Simulation summary

We ran DFT-LDA on TaSTe in P-6m2 (on the lattice of ReSTe) and found that its density of states within about 0.2 eV of the Fermi energy is 0.923 states/eV per atom.

When a two-dimensional crystal of Pb₂SSe (biaxially strained in plane by +2%) is calculated with r2SCAN meta-GGA (remark: doubtful), the E_vac − E_VBM is 4.64 eV.